First-principles data

Formula, Case, Method, Remark, Stable charge across the gap of β-Ga2O3 [e]
Si on Ga's site with added H near the interface of amorphous Al2O3 on β-Ga2O3(-201), depth 2.3 Å in β-Ga₂O₃ (from interface 1), r2SCAN, one site in one model; shallow levels aren't counted; its depth differs with its charge, 2